DFT results

When ScCo3Si2 [P6/mmm, no. 191] is calculated with r2SCAN, the shear modulus is 129 GPa and the Young's modulus is 317 GPa. We ran r2SCAN on Ag2Al13 [P-1, no. 2] and found that its shear modulus is 36 GPa and its Young's modulus is 95 GPa. When Y2AuAl6Ge4 [R-3m, no. 166] is calculated with r2SCAN, the shear modulus is 50 GPa and the Young's modulus is 126 GPa. We ran r2SCAN on Y2Ni2Al [Immm, no. 71] and found that its shear modulus is 37 GPa and its Young's modulus is 98 GPa.